- monoclinic RbBiSbF7 (P2_1, No. 4): r2SCAN meta-GGA static ε_r 12.1
- tetragonal SrTh2N2F4 (I4/mmm, No. 139): r²SCAN+rVV10 net magnetization 0.00 μB/atom